Computed values

bare Mo(110) slab, reaction MoO2Cl2 → MoO2Cl2* (between the inhibitors) at a full inhibitor layer of CF3C2H4SH (bound by CF3C2H4SH → C3H4SF3* + ½ H2; 5.9 per nm²), 1.54 nm² surface unit cell, gas-phase pressure of 10 Pa | transition-state theory on rev-vdW-DF2//r²SCAN+rVV10 (remark: not checked against measurements; from a constrained structure, not a true saddle; its electronic state is in doubt; the inhibitors move aside, over an unknown barrier; the top may be a constrained point on the way into the layer; with estimated vibrations) | log10 of the rate constant of the reaction from the adsorbed state in s⁻¹ (400 °C): -13.9
bare TiN(100), reaction [C11H19O2]* + Ru(tmm)(CO)3 → [C11H19O2]Ru(tmm)(CO)2* + CO (Ru(tmm)(CO)3 = tricarbonyl(trimethylenemethane)ruthenium) at a full inhibitor layer of 2,2,6,6-tetramethyl-3,5-heptanedione (enol) (bound by Hthd → C11H19O2* + ½ H2; 1.7 per nm²), 1.78 nm² cell, gas at 10 Pa | transition-state theory on rev-vdW-DF2//r²SCAN+rVV10 (remark: not checked against measurements; from a constrained structure, not a true saddle; with estimated vibrations) | log10 of the rate constant of the reaction from the adsorbed state in s⁻¹ (250 °C): -31.9
bare Ru(0001) slab, reaction HfCp2Me2 → Hf(C5H5)Me2* + C5H5* (HfCp2Me2 = bis(cyclopentadienyl)dimethylhafnium) at a full inhibitor layer of bis(dimethylamino)dimethylsilane (bound by SiMe2(NMe2)2 → SiC6H17N2* + ½ H2; 1.9 per nm²), less one molecule per cell,, 1.57 nm² surface unit cell, gas-phase pressure of 10 Pa | transition-state theory on optB88-vdW//r²SCAN+rVV10 (remark: not checked against measurements; an unconfirmed saddle; with estimated vibrations) | log10 of the rate constant of the reaction from the adsorbed state in s⁻¹ (250 °C): 2.6
a-Al2O3 (7.2 OH/nm²), reaction O-[C3H9Si]* + InMe3 → O-InMe2* + [C3H9Si]Me (InMe3 = trimethylindium) at a full inhibitor layer of (dimethylamino)trimethylsilane (bound by SiMe3(NMe2) + H* → SiC3H9* + C2H7N; 2.7 per nm²), 1.11 nm² surface unit cell, gas-phase pressure of 10 Pa | transition-state theory on ωB97M-V//r²SCAN+rVV10 (remark: not checked against measurements; one patch of a glass that a learned potential made; the slab has a lower form; with estimated vibrations) | log10 of the rate constant of the reaction from the adsorbed state in s⁻¹ (250 °C): -4.7
amorphous SiO2 dried to 1.4 free OH per nm², with strained Si atoms exposed, reaction [C2H6N]* + Ru(tmm)(CO)3 → [C2H6N]Ru(tmm)(CO)2* + CO (Ru(tmm)(CO)3 = tricarbonyl(trimethylenemethane)ruthenium) at a full inhibitor layer of (dimethylamino)trimethylsilane (bound by SiMe3(NMe2) → SiC3H9* + C2H6N*; 0.7 per nm²), 1.45 nm² surface unit cell, gas-phase pressure of 10 Pa | transition-state theory on rev-vdW-DF2//r²SCAN+rVV10 (remark: not checked against measurements; an unconfirmed saddle; one patch of a glass that a learned potential made; the slab has a lower form; with estimated vibrations) | log10 of the rate constant of the reaction from the adsorbed state in s⁻¹ (250 °C): -7.5
bare W(110), reaction [C8H17S]* + HfCl4 → Cl* + [C8H17S]HfCl3* at a full inhibitor layer of 1-octanethiol (bound by OctSH → C8H17S* + ½ H2; 6.1 per nm²), less one molecule per cell,, 1.48 nm² cell, gas at 10 Pa | transition-state theory on rev-vdW-DF2//r²SCAN+rVV10 (remark: not checked against measurements; from a constrained structure, not a true saddle; the top may be a constrained point on the way into the layer; with estimated vibrations) | log10 of the rate constant of the reaction from the adsorbed state in s⁻¹ (250 °C): -2.8
hydroxylated monoclinic HfO2(-111) surface with 2.3 terminal and 2.3 bridging OH groups per nm², reaction O-H* + MoO2Cl2 → O-MoO2Cl* + HCl at a full inhibitor layer of (dimethylamino)trimethylsilane (bound by SiMe3(NMe2) + H* → SiC3H9* + C2H7N; 3.1 per nm²), 1.31 nm² surface unit cell, gas-phase pressure of 10 Pa | transition-state theory on HSE06-D3(BJ)//r²SCAN+rVV10 (remark: not checked against measurements; from a constrained structure, not a true saddle; the products lie above the transition state; with estimated vibrations) | log10 of the rate constant of the reaction from the adsorbed state in s⁻¹ (400 °C): 0.7
bare Cu(110) slab, reaction Ru(tmm)(CO)3 → Ru(CO)3* + tmm* (Ru(tmm)(CO)3 = tricarbonyl(trimethylenemethane)ruthenium) at a full inhibitor layer of aniline (bound by aniline → C6H6N* + ½ H2; 3.7 per nm²), 1.08 nm² surface unit cell, gas-phase pressure of 10 Pa | transition-state theory on optB88-vdW//r²SCAN+rVV10 (remark: not checked against measurements; a surface atom is drawn up, over an unknown barrier; from a constrained structure, not a true saddle; with estimated vibrations) | log10 of the rate constant of the reaction from the adsorbed state in s⁻¹ (250 °C): -26.4
wz-CoO(0001) with 5.7 bridging OH nm⁻², as a model of the native oxide on cobalt, reaction O-[C6H11]* + HfCl4 → O-HfCl3* + [C6H11]Cl* at a full inhibitor layer of 3-hexyne (bound by hexyne + H* → C6H11*; 2.8 per nm²), less one molecule per cell,, 1.40 nm² surface unit cell, gas-phase pressure of 10 Pa | transition-state theory on HSE06-D3(BJ)//r²SCAN+rVV10 (remark: not checked against measurements; an unconfirmed saddle; with estimated vibrations) | log10 of the rate constant of the reaction from the adsorbed state in s⁻¹ (250 °C): -20.5
Si(100)-(2×1):NH2,H (one pair per dimer, NH2 confined to one side of the dimer row), reaction Si-H* + MoOCl4 → Si-MoOCl3* + HCl, 1.18 nm² surface unit cell, gas-phase pressure of 10 Pa | transition-state theory on HSE06-D3(BJ)//r²SCAN+rVV10 (remark: r2SCAN+rVV10 missed its lab check on sticking probabilities; an electron probably moves on adsorption; with estimated vibrations) | log10 of the rate constant of the reaction from the adsorbed state in s⁻¹ (250 °C): 2.3
a-Si3N4 with 4.3 NH2/nm² and 4.3 NH/nm², reaction [C6H5O]* + Hf(NMe2)4 → NMe2* + [C6H5O]Hf(NMe2)3 (Hf(NMe2)4 = tetrakis(dimethylamido)hafnium) at a full inhibitor layer of phenol (bound by phenol → C6H5O* + H*; 1.7 per nm²), 1.16 nm² surface unit cell, gas-phase pressure of 10 Pa | transition-state theory on rev-vdW-DF2//r²SCAN+rVV10 (remark: not checked against measurements; from a constrained structure, not a true saddle; its edge-sharing tetrahedra may be unusually reactive; one patch of a glass that a learned potential made; the slab has a lower form; with estimated vibrations) | log10 of the rate constant of the reaction from the adsorbed state in s⁻¹ (250 °C): -8.4